Relaxed structures from a DFT study of CH3OH adsorbed on Mo(110) precovered with 10.7 O per nm²

They can include metastable forms and reference structures, such as a clean host or a free molecule. Learned potentials proposed many of the starting structures, and made any amorphous part.

A slab (CH4Mo64O13), relaxed in rev-vdW-DF2 with the first 32 atoms held:
82
Lattice="10.9074 0 0 -3.6358 10.2836 0 0 0 25" pbc="T T F"
Mo 0 0 6
Mo 2.727 0 6
Mo 5.454 0 6
Mo 8.181 0 6
Mo -0.909 2.571 6
Mo 1.818 2.571 6
Mo 4.545 2.571 6
Mo 7.272 2.571 6
Mo -1.818 5.142 6
Mo 0.909 5.142 6
Mo 3.636 5.142 6
Mo 6.363 5.142 6
Mo -2.727 7.713 6
Mo 0 7.713 6
Mo 2.727 7.713 6
Mo 5.454 7.713 6
Mo 0.909 1.285 8.226
Mo 3.636 1.285 8.226
Mo 6.363 1.285 8.226
Mo 9.089 1.285 8.226
Mo 0 3.856 8.226
Mo 2.727 3.856 8.226
Mo 5.454 3.856 8.226
Mo 8.181 3.856 8.226
Mo -0.909 6.427 8.226
Mo 1.818 6.427 8.226
Mo 4.545 6.427 8.226
Mo 7.272 6.427 8.226
Mo -1.818 8.998 8.226
Mo 0.909 8.998 8.226
Mo 3.636 8.998 8.226
Mo 6.363 8.998 8.226
Mo 2.717 0 10.445
Mo 9.991 2.549 10.442
Mo 8.178 0.007 10.472
Mo 5.437 0.059 10.467
Mo 1.774 2.587 10.492
Mo 4.513 2.636 10.464
Mo 7.267 2.58 10.466
Mo 9.092 5.119 10.457
Mo 0.853 5.183 10.455
Mo 3.588 5.208 10.493
Mo 6.351 5.158 10.482
Mo -0.036 7.731 10.456
Mo 5.455 7.73 10.502
Mo 8.189 7.675 10.45
Mo 2.692 7.774 10.484
Mo -3.631 10.276 10.461
Mo 0.963 1.113 12.639
Mo 8.094 3.749 12.633
Mo -1.812 8.835 12.626
Mo 9.069 1.173 12.717
Mo 6.283 1.408 12.726
Mo 3.589 1.659 12.685
Mo -0.121 3.649 12.709
Mo 5.338 3.986 12.735
Mo 2.534 4.147 12.655
Mo -0.938 6.168 12.725
Mo 7.272 6.36 12.73
Mo 1.669 6.843 12.691
Mo 6.346 8.879 12.685
Mo 0.825 9.386 12.702
Mo 4.414 6.529 12.751
Mo 3.544 9.125 12.751
O 2.583 0.166 13.69
O 0.887 5.145 13.686
O -0.135 7.827 13.668
O -0.328 2.046 13.884
O 7.791 2.19 13.901
O 4.949 2.369 13.941
O 6.841 4.712 13.911
O 3.949 4.877 13.901
O 5.941 7.289 13.914
O 3.112 7.492 13.949
O 5.081 9.836 13.921
O 2.233 10.082 13.953
O 8.686 6.252 14.751
H 8.133 5.463 14.986
H -1.538 8.014 15.59
C -2.254 7.226 15.842
H 7.634 7.625 15.935
H -1.938 6.723 16.764

A slab (CH4Mo64O13), relaxed in rev-vdW-DF2 with the first 32 atoms held:
82
Lattice="10.9074 0 0 -3.6358 10.2836 0 0 0 25" pbc="T T F"
Mo 0 0 6
Mo 2.727 0 6
Mo 5.454 0 6
Mo 8.181 0 6
Mo -0.909 2.571 6
Mo 1.818 2.571 6
Mo 4.545 2.571 6
Mo 7.272 2.571 6
Mo -1.818 5.142 6
Mo 0.909 5.142 6
Mo 3.636 5.142 6
Mo 6.363 5.142 6
Mo -2.727 7.713 6
Mo 0 7.713 6
Mo 2.727 7.713 6
Mo 5.454 7.713 6
Mo 0.909 1.285 8.226
Mo 3.636 1.285 8.226
Mo 6.363 1.285 8.226
Mo 9.089 1.285 8.226
Mo 0 3.856 8.226
Mo 2.727 3.856 8.226
Mo 5.454 3.856 8.226
Mo 8.181 3.856 8.226
Mo -0.909 6.427 8.226
Mo 1.818 6.427 8.226
Mo 4.545 6.427 8.226
Mo 7.272 6.427 8.226
Mo -1.818 8.998 8.226
Mo 0.909 8.998 8.226
Mo 3.636 8.998 8.226
Mo 6.363 8.998 8.226
Mo 0.853 5.185 10.448
Mo -0.006 7.719 10.42
Mo -0.004 0.008 10.478
Mo 2.708 0.005 10.463
Mo 8.19 0 10.479
Mo 5.45 0.052 10.451
Mo 1.759 2.612 10.454
Mo 4.489 2.615 10.478
Mo 7.254 2.579 10.469
Mo 9.99 2.552 10.454
Mo 9.086 5.131 10.459
Mo 3.58 5.19 10.505
Mo 6.34 5.155 10.484
Mo -2.716 7.701 10.486
Mo 5.454 7.723 10.497
Mo 2.706 7.757 10.473
Mo 3.531 1.525 12.628
Mo 8.057 3.764 12.631
Mo -1.74 8.914 12.59
Mo 0.923 1.183 12.683
Mo 8.997 1.229 12.722
Mo 6.267 1.399 12.724
Mo -0.14 3.667 12.716
Mo 5.3 3.95 12.739
Mo 2.507 4.104 12.656
Mo -0.95 6.209 12.722
Mo 7.248 6.358 12.729
Mo 1.7 6.803 12.68
Mo 3.592 9.123 12.743
Mo 0.901 9.326 12.663
Mo 4.431 6.535 12.755
Mo 6.363 8.927 12.758
O 0.863 5.151 13.69
O -0.162 7.892 13.675
O -0.421 2.101 13.903
O 7.732 2.223 13.923
O 4.86 2.308 13.895
O 6.802 4.715 13.902
O 3.924 4.862 13.89
O 5.948 7.287 13.941
O 3.13 7.49 13.941
O -2.999 9.803 13.861
O 2.247 10.067 13.945
O 5.052 9.892 13.95
O 8.666 6.288 14.732
H 8.156 5.48 14.986
H -1.569 8.049 15.585
C -2.279 7.257 15.833
H 7.609 7.653 15.921
H -1.965 6.743 16.749

A slab (CH4Mo64O13), relaxed in rev-vdW-DF2 with the first 32 atoms held:
82
Lattice="10.9074 0 0 -3.6358 10.2836 0 0 0 25" pbc="T T F"
Mo 0 0 6
Mo 2.727 0 6
Mo 5.454 0 6
Mo 8.181 0 6
Mo -0.909 2.571 6
Mo 1.818 2.571 6
Mo 4.545 2.571 6
Mo 7.272 2.571 6
Mo -1.818 5.142 6
Mo 0.909 5.142 6
Mo 3.636 5.142 6
Mo 6.363 5.142 6
Mo -2.727 7.713 6
Mo 0 7.713 6
Mo 2.727 7.713 6
Mo 5.454 7.713 6
Mo 0.909 1.285 8.226
Mo 3.636 1.285 8.226
Mo 6.363 1.285 8.226
Mo 9.089 1.285 8.226
Mo 0 3.856 8.226
Mo 2.727 3.856 8.226
Mo 5.454 3.856 8.226
Mo 8.181 3.856 8.226
Mo -0.909 6.427 8.226
Mo 1.818 6.427 8.226
Mo 4.545 6.427 8.226
Mo 7.272 6.427 8.226
Mo -1.818 8.998 8.226
Mo 0.909 8.998 8.226
Mo 3.636 8.998 8.226
Mo 6.363 8.998 8.226
Mo 2.724 -0.001 10.433
Mo 1.838 2.528 10.438
Mo 5.456 0.01 10.46
Mo -0.863 2.546 10.489
Mo 4.532 2.571 10.465
Mo 7.267 2.558 10.479
Mo -1.761 5.116 10.508
Mo 0.957 5.112 10.476
Mo 3.672 5.135 10.454
Mo 6.387 5.14 10.464
Mo -2.694 7.686 10.491
Mo 0.015 7.716 10.49
Mo 2.743 7.704 10.477
Mo 5.463 7.719 10.464
Mo 4.552 10.265 10.459
Mo 7.258 10.267 10.458
Mo 6.339 1.269 12.588
Mo 8.313 3.843 12.633
Mo 1.939 6.446 12.617
Mo 0.894 1.011 12.688
Mo 9.05 1.247 12.735
Mo 3.56 1.285 12.656
Mo 0.256 3.745 12.698
Mo 2.896 4.016 12.679
Mo 7.376 6.39 12.729
Mo 4.701 6.455 12.703
Mo -1.816 8.892 12.652
Mo 6.368 8.912 12.723
Mo 0.84 8.985 12.667
Mo 5.666 3.889 12.788
Mo -0.731 6.277 12.832
Mo 3.601 9.02 12.753
O 1.928 2.508 13.674
O 4.968 2.284 13.797
O 9.63 2.906 13.825
O 10.395 0.288 13.915
O 7.579 0.423 13.911
O 8.647 5.403 13.934
O 3.221 5.549 13.895
O 5.978 5.467 13.941
O -0.501 8.014 13.901
O 7.734 8.028 13.906
O 2.149 8.06 13.862
O 4.929 8.079 13.939
O 0.056 5.174 14.769
H -0.876 4.959 15.034
H 1.814 5.863 15.631
C 0.77 5.73 15.925
H 0.319 6.696 16.187
H 0.69 5.01 16.748

A slab (CH4Mo64O13), relaxed in rev-vdW-DF2 with the first 32 atoms held:
82
Lattice="10.9074 0 0 -3.6358 10.2836 0 0 0 25" pbc="T T F"
Mo 0 0 6
Mo 2.727 0 6
Mo 5.454 0 6
Mo 8.181 0 6
Mo -0.909 2.571 6
Mo 1.818 2.571 6
Mo 4.545 2.571 6
Mo 7.272 2.571 6
Mo -1.818 5.142 6
Mo 0.909 5.142 6
Mo 3.636 5.142 6
Mo 6.363 5.142 6
Mo -2.727 7.713 6
Mo 0 7.713 6
Mo 2.727 7.713 6
Mo 5.454 7.713 6
Mo 0.909 1.285 8.226
Mo 3.636 1.285 8.226
Mo 6.363 1.285 8.226
Mo 9.089 1.285 8.226
Mo 0 3.856 8.226
Mo 2.727 3.856 8.226
Mo 5.454 3.856 8.226
Mo 8.181 3.856 8.226
Mo -0.909 6.427 8.226
Mo 1.818 6.427 8.226
Mo 4.545 6.427 8.226
Mo 7.272 6.427 8.226
Mo -1.818 8.998 8.226
Mo 0.909 8.998 8.226
Mo 3.636 8.998 8.226
Mo 6.363 8.998 8.226
Mo 5.437 0.077 10.45
Mo 10.001 2.529 10.443
Mo 4.537 2.65 10.447
Mo 5.44 7.724 10.449
Mo 4.536 10.279 10.435
Mo 2.697 0.05 10.479
Mo 1.772 2.601 10.478
Mo 7.262 2.586 10.461
Mo -1.805 5.116 10.457
Mo 0.857 5.19 10.455
Mo 3.582 5.199 10.49
Mo 6.36 5.16 10.474
Mo -2.715 7.691 10.496
Mo -0.039 7.751 10.465
Mo 2.693 7.772 10.482
Mo -3.609 10.258 10.515
Mo 9.035 1.185 12.621
Mo 8.109 3.762 12.627
Mo 7.205 6.327 12.632
Mo 0.783 9.356 12.641
Mo 6.345 1.339 12.738
Mo 3.616 1.685 12.659
Mo -0.062 3.544 12.703
Mo 5.343 3.977 12.728
Mo 2.549 4.118 12.657
Mo 4.423 6.516 12.733
Mo 1.645 6.785 12.675
Mo 6.251 8.928 12.699
Mo 3.532 9.082 12.677
Mo -0.935 6.07 12.807
Mo -1.736 8.617 12.813
Mo 1.126 0.949 12.888
O 2.832 0.093 13.709
O 0.882 5.069 13.674
O -0.068 7.746 13.724
O -0.345 1.913 13.803
O 7.839 2.176 13.882
O 5.009 2.342 13.929
O 6.917 4.75 13.905
O 3.959 4.87 13.898
O 5.938 7.288 13.877
O 3.106 7.499 13.901
O -3.162 9.522 13.898
O 2.257 10.023 13.911
H 8.37 5.35 15.022
O -1.613 5.688 14.965
C -1.313 6.532 16.107
H -0.244 6.762 16.064
H -1.898 7.463 16.064
H -1.545 5.974 17.023

A slab (CH4Mo64O13), relaxed in rev-vdW-DF2 with the first 32 atoms held:
82
Lattice="10.9074 0 0 -3.6358 10.2836 0 0 0 25" pbc="T T F"
Mo 0 0 6
Mo 2.727 0 6
Mo 5.454 0 6
Mo 8.181 0 6
Mo -0.909 2.571 6
Mo 1.818 2.571 6
Mo 4.545 2.571 6
Mo 7.272 2.571 6
Mo -1.818 5.142 6
Mo 0.909 5.142 6
Mo 3.636 5.142 6
Mo 6.363 5.142 6
Mo -2.727 7.713 6
Mo 0 7.713 6
Mo 2.727 7.713 6
Mo 5.454 7.713 6
Mo 0.909 1.285 8.226
Mo 3.636 1.285 8.226
Mo 6.363 1.285 8.226
Mo 9.089 1.285 8.226
Mo 0 3.856 8.226
Mo 2.727 3.856 8.226
Mo 5.454 3.856 8.226
Mo 8.181 3.856 8.226
Mo -0.909 6.427 8.226
Mo 1.818 6.427 8.226
Mo 4.545 6.427 8.226
Mo 7.272 6.427 8.226
Mo -1.818 8.998 8.226
Mo 0.909 8.998 8.226
Mo 3.636 8.998 8.226
Mo 6.363 8.998 8.226
Mo -2.705 7.696 10.425
Mo 2.727 7.713 10.433
Mo 5.463 7.711 10.434
Mo -0.901 2.567 10.472
Mo 1.856 2.552 10.486
Mo 4.587 2.553 10.487
Mo 7.298 2.553 10.477
Mo -1.809 5.135 10.457
Mo 0.919 5.138 10.476
Mo 3.654 5.14 10.489
Mo 6.381 5.143 10.476
Mo -0.014 7.705 10.451
Mo 1.835 10.238 10.464
Mo -0.883 10.255 10.484
Mo 4.557 10.261 10.504
Mo 7.266 10.261 10.474
Mo 1.016 1.319 12.625
Mo 1.785 6.369 12.638
Mo 7.191 6.372 12.627
Mo 6.446 8.95 12.628
Mo 6.495 1.308 12.698
Mo 2.809 3.769 12.735
Mo 5.528 3.777 12.732
Mo 8.268 3.81 12.705
Mo 0.08 3.857 12.724
Mo -0.977 6.407 12.724
Mo 4.47 6.387 12.659
Mo 0.981 8.827 12.74
Mo 3.695 8.935 12.679
Mo -1.803 8.993 12.692
Mo 3.843 1.271 12.753
Mo 9.342 1.303 12.83
O 2.361 0.378 13.826
O 5.096 9.944 13.817
O 2.258 9.975 13.816
O 6.87 2.834 13.92
O 1.362 2.877 13.906
O 9.589 2.902 13.948
O 0.403 5.51 13.886
O 3.087 5.476 13.866
O 5.802 5.496 13.858
O 8.497 5.505 13.891
O -0.471 8.067 13.9
O 4.124 2.864 13.956
O 7.683 8.928 14.651
H -3.105 9.854 14.962
H 7.62 7.008 15.439
C 7.761 8.027 15.811
H -2.153 8.13 16.265
H 6.96 8.299 16.51

A slab (Mo64O12), relaxed in rev-vdW-DF2 with the first 32 atoms held:
76
Lattice="10.9074 0 0 -3.6358 10.2836 0 0 0 25" pbc="T T F"
Mo 0 0 6
Mo 2.727 0 6
Mo 5.454 0 6
Mo 8.181 0 6
Mo -0.909 2.571 6
Mo 1.818 2.571 6
Mo 4.545 2.571 6
Mo 7.272 2.571 6
Mo -1.818 5.142 6
Mo 0.909 5.142 6
Mo 3.636 5.142 6
Mo 6.363 5.142 6
Mo -2.727 7.713 6
Mo 0 7.713 6
Mo 2.727 7.713 6
Mo 5.454 7.713 6
Mo 0.909 1.285 8.226
Mo 3.636 1.285 8.226
Mo 6.363 1.285 8.226
Mo 9.089 1.285 8.226
Mo 0 3.856 8.226
Mo 2.727 3.856 8.226
Mo 5.454 3.856 8.226
Mo 8.181 3.856 8.226
Mo -0.909 6.427 8.226
Mo 1.818 6.427 8.226
Mo 4.545 6.427 8.226
Mo 7.272 6.427 8.226
Mo -1.818 8.998 8.226
Mo 0.909 8.998 8.226
Mo 3.636 8.998 8.226
Mo 6.363 8.998 8.226
Mo -2.697 7.684 10.41
Mo 2.727 7.717 10.438
Mo 5.474 7.71 10.431
Mo 1.851 2.548 10.495
Mo 4.581 2.548 10.488
Mo 7.292 2.56 10.475
Mo 10 2.563 10.483
Mo -1.811 5.139 10.465
Mo 0.92 5.136 10.477
Mo 3.656 5.14 10.486
Mo 6.383 5.141 10.481
Mo -0.007 7.703 10.451
Mo -0.885 10.249 10.487
Mo 1.835 10.238 10.465
Mo 4.544 10.276 10.501
Mo 7.26 10.271 10.461
Mo 0.993 1.303 12.645
Mo 1.795 6.38 12.637
Mo 6.461 8.913 12.557
Mo 3.828 1.273 12.749
Mo 6.48 1.297 12.698
Mo 2.805 3.774 12.737
Mo 5.526 3.776 12.731
Mo 8.267 3.81 12.704
Mo 0.081 3.865 12.727
Mo -0.981 6.415 12.726
Mo 4.477 6.379 12.655
Mo 7.199 6.404 12.671
Mo 3.726 8.926 12.668
Mo -1.796 9.023 12.659
Mo 0.999 8.842 12.769
Mo 9.348 1.286 12.883
O 2.359 0.357 13.814
O 5.173 9.885 13.808
O 2.319 9.951 13.819
O 6.871 2.824 13.907
O 1.364 2.873 13.899
O 9.593 2.905 13.948
O 0.409 5.52 13.878
O 3.089 5.478 13.862
O 5.807 5.487 13.856
O 8.506 5.502 13.887
O -0.479 8.08 13.869
O 4.12 2.864 13.951
